MgGeZnO₃ [P3m1], fixed MgCdZnO₃ cell by PBE → hole effective mass mh* harmonically averaged over directions 7.569 m0
NbPO5 [P4/nmm], +6.75% shear strain between [001] and [100] by PBEsol → hole effective mass mh* harmonically averaged over directions 2.187 m0
ordered Ge₀.₅Si₀.₅O₂ [Cmmm], ε_[100] = -1.6%, uniaxial by PBEsol → hole effective mass mh* harmonically averaged over directions 1.232 m0, energy relative to the unstrained structure 3.758 meV/atom, uniaxial stress (tension positive) -8.371 GPa
YSc₂AlN₄ [Pm] by PBE → hole effective mass mh* harmonically averaged over directions 0.533 m0